Computed values

tetragonal V2Fe (I4/mmm) by PBEsol (remark: without LO-TO splitting) -> highest-frequency Γ mode without LO–TO splitting 341 1/cm
rhombohedral ordered CdS0.25Se0.5Te0.25 (R3m) by PET-MAD-S 1.6 (machine-learned potential) (remark: without LO-TO splitting) -> highest-frequency Γ mode without LO–TO splitting 216 1/cm
tetragonal CaTaNO2 (P4mm) by PBEsol (remark: without LO-TO splitting) -> highest-frequency Γ mode without LO–TO splitting 776 1/cm
tetragonal Mn3Ni (I4/mmm) by MEAM (force field) (remark: without LO-TO splitting) -> highest-frequency Γ mode without LO–TO splitting 233 1/cm
trigonal Cd3BeSeTe3 (P3m1) by PBEsol (remark: without LO-TO splitting) -> highest-frequency Γ mode without LO–TO splitting 455 1/cm
Ta7Rh6 (R-3m) by MACE-MPA-0 (machine-learned potential) (remark: without LO-TO splitting) -> highest-frequency Γ mode without LO–TO splitting 272 1/cm
cubic SrPb3Po4 (Pm-3m) by PBEsol (remark: without LO-TO splitting) -> highest-frequency Γ mode without LO–TO splitting 128 1/cm
AtBr2F (Cmc21) by rVV10 (remark: without LO-TO splitting) -> highest-frequency Γ mode without LO–TO splitting 423 1/cm
cubic Sn3CdS4 (P-43m) by PET-OMat-S (machine-learned potential) (remark: without LO-TO splitting) -> highest-frequency Γ mode without LO–TO splitting 244 1/cm
tetragonal Ru2Cu3PtAl6 (P4/mmm) by PET-OMat-S (machine-learned potential) (remark: without LO-TO splitting) -> highest-frequency Γ mode without LO–TO splitting 403 1/cm
rhombohedral Hf2V2C3N (R-3m) by PET-MAD-S 1.6 (machine-learned potential) (remark: without LO-TO splitting) -> highest-frequency Γ mode without LO–TO splitting 690 1/cm
cubic Y3Tl (Pm-3m), ε_biax = -1.5% in the (111) plane by r2SCAN (remark: without LO-TO splitting) -> highest-frequency Γ mode without LO–TO splitting 177 1/cm